Within DFT (PBEsol), CsCaSbBr6 (P312, no. 149) is found to have a lowest optical phonon at the zone centre (negative if imaginary) of 19.07 cm⁻¹, a mean electronic relative permittivity of 3.297, a long-wavelength refractive index (mean over directions) of 1.816 and a birefringence (extraordinary less ordinary index) of -0.152.
ordered Si0.4375Ge0.5625 (P3m1, no. 156) (uniaxial [0001] strain of +0.8%) was studied in PET-OMat-S (machine-learned potential), where its lowest optical phonon at the zone centre (negative if imaginary) equals 38.43 cm⁻¹.
TiRu3C (Pm-3m, no. 221) was studied in SOGGA, where its lowest optical phonon at the zone centre (negative if imaginary) equals 133.5 cm⁻¹.
Within PET-OMat-S+D3(BJ) (machine-learned potential), ordered Rb0.5K0.5LiSe (P4mm, no. 99) is found to have a lowest optical phonon at the zone centre (negative if imaginary) of 80.78 cm⁻¹.
Within PET-MAD-S 1.6+D3(BJ) (machine-learned potential), WAlO4 (C2/m, no. 12) (+3% shear, axes [100] and [010]) is found to have a lowest optical phonon at the zone centre (negative if imaginary) of 158.8 cm⁻¹.
Within DFT (PBEsol), β-HgS (F-43m) (+3.6% shear strain between [110] and [001]) is found to have a lowest optical phonon at the zone centre (negative if imaginary) of 169.2 cm⁻¹, a mean lattice thermal conductivity at 300 K of 1.628 W/(m K) and a mean lattice thermal conductivity at 300 K with a single isotope of each element of 1.633 W/(m K).
AgHgInS3 (Cm, no. 8) was studied in DFT (PBEsol), where its lowest optical phonon at the zone centre (negative if imaginary) equals 25.55 cm⁻¹.
LaIrH6 (R-3m, no. 166) (biaxially strained by -2.4% in the (11-20) plane) was studied in DFT (PBEsol), where its lowest optical phonon at the zone centre (negative if imaginary) equals 80.69 cm⁻¹, its mean electronic relative permittivity equals 7.649 and its long-wavelength refractive index (mean over directions) equals 2.766.
Ba3SrTa2O9 (P-3m1) (+1% biaxial strain in the (0001) plane) was studied in DFT (PBEsol), where its lowest optical phonon at the zone centre (negative if imaginary) equals -110.7 cm⁻¹, its mean electronic relative permittivity equals 4.471, its long-wavelength refractive index (mean over directions) equals 2.114 and its birefringence (extraordinary less ordinary index) equals -0.072.
Within PET-OMAD-S (machine-learned potential), Sc2PdAg (P4/mmm) is found to have a lowest optical phonon at the zone centre (negative if imaginary) of 93.69 cm⁻¹.
Within DFT (r2SCAN), Ca2Mn2Ge2C (C2/m, no. 12) (remark: doubtful: the run may have ended in a false, metastable or unconverged electronic or spin state) is found to have a lowest optical phonon at the zone centre (negative if imaginary) of 109.6 cm⁻¹.
Within DFT (r2SCAN), ScAsTe (P4/nmm) is found to have a lowest optical phonon at the zone centre (negative if imaginary) of 70.73 cm⁻¹.
Within hybrid DFT (HSE06), CaB2TiO6 (R-3c, no. 167) is found to have a lowest optical phonon at the zone centre (negative if imaginary) of 68.53 cm⁻¹.
Within DFT (r2SCAN), MnRh2Ga (Fm-3m, no. 225) (uniaxial [001] strain of -0.75%) is found to have a lowest optical phonon at the zone centre (negative if imaginary) of 188.4 cm⁻¹.
Ba2Zn2O2SeTe (P3m1, no. 156) was studied in SevenNet-0 (machine-learned potential), where its lowest optical phonon at the zone centre (negative if imaginary) equals 40.20 cm⁻¹.
ScIn3Te6 (R3, no. 146) was studied in SevenNet-l3i5 (machine-learned potential), where its lowest optical phonon at the zone centre (negative if imaginary) equals 25.17 cm⁻¹.
GaBiSe (P21/m) (on the lattice of AlBiSe) was studied in rVV10, where its lowest optical phonon at the zone centre (negative if imaginary) equals 37.24 cm⁻¹.
La2Y2Sn2O (I4/mmm) was studied in SevenNet-l3i5 (machine-learned potential), where its lowest optical phonon at the zone centre (negative if imaginary) equals 47.51 cm⁻¹.
Within PBEsol+D3, Cl3F (Cmc2_1, no. 36) (at 2 GPa) is found to have a lowest optical phonon at the zone centre (negative if imaginary) of -39.78 cm⁻¹.
LiCdBiF6 (P3, no. 143) was studied in DFT (PBEsol), where its lowest optical phonon at the zone centre (negative if imaginary) equals 69.70 cm⁻¹, its mean electronic relative permittivity equals 3.185, its long-wavelength refractive index (mean over directions) equals 1.785 and its birefringence (extraordinary less ordinary index) equals 0.051.
BaSrCuGa (R3m, no. 160) was studied in hybrid DFT (HSE06), where its lowest optical phonon at the zone centre (negative if imaginary) equals 59.00 cm⁻¹.
TiCuZnCd (Pmmm) (on the lattice of TiCuZnAl) was studied in hybrid DFT (HSE06) (remark: doubtful: it relaxed to a cell whose proportions differ from the given one's by over 8%), where its lowest optical phonon at the zone centre (negative if imaginary) equals 90.44 cm⁻¹.
beta-TeO3 (ε_biax = -4.5% in the (11-20) plane, all other strains zero) was studied in DFT (PBEsol), where its lowest optical phonon at the zone centre (negative if imaginary) equals 199.9 cm⁻¹, its mean electronic relative permittivity equals 5.063 and its long-wavelength refractive index (mean over directions) equals 2.250.
Sn3S2BrCl (Cm, no. 8) (lattice parameters set to Pb3S2BrCl values) was studied in PET-OMat-S (machine-learned potential), where its lowest optical phonon at the zone centre (negative if imaginary) equals 26.84 cm⁻¹.
IrNiSn4 (P4/mmm, no. 123) was studied in SevenNet-0 (machine-learned potential), where its lowest optical phonon at the zone centre (negative if imaginary) equals 56.19 cm⁻¹.
Within DFT (r2SCAN), MgLaAgIn (F-43m) is found to have a lowest optical phonon at the zone centre (negative if imaginary) of 73.56 cm⁻¹.
Within PET-OMat-S (machine-learned potential), elpasolite-type Cs2NaAlF6 (ε_biax = +2% in the (001) plane, all other strains zero) is found to have a lowest optical phonon at the zone centre (negative if imaginary) of 72.67 cm⁻¹.
AuCoS2 (P6_3/mmc, no. 194) was studied in PET-MAD-S 1.6 (machine-learned potential), where its lowest optical phonon at the zone centre (negative if imaginary) equals 46.13 cm⁻¹.
Within DFT (PBEsol), HgTlInSnBr4 (Cm, no. 8) is found to have a lowest optical phonon at the zone centre (negative if imaginary) of 16.63 cm⁻¹, a mean electronic relative permittivity of 7.650 and a long-wavelength refractive index (mean over directions) of 2.766.
In4Sb3Bi (P-43m, no. 215) (biaxially strained by +4.5% in the (001) plane) was studied in DFT (r2SCAN), where its lowest optical phonon at the zone centre (negative if imaginary) equals 33.97 cm⁻¹.
Within DFT (PBEsol), ScPd2Ag (P4/mmm, no. 123) is found to have a lowest optical phonon at the zone centre (negative if imaginary) of 132.2 cm⁻¹, a resistivity from phonons at 300 K (in the basal plane) of 13.26 μΩ cm, a resistivity from phonons at 300 K (along c) of 13.22 μΩ cm, an electron-phonon coupling constant λ of 0.070 and an electrons' mean free path at 300 K of 50.10 nm.
Rh3In (Pm-3m, no. 221) (lattice parameters set to Pt3In values) was studied in HISS, where its lowest optical phonon at the zone centre (negative if imaginary) equals 120.3 cm⁻¹.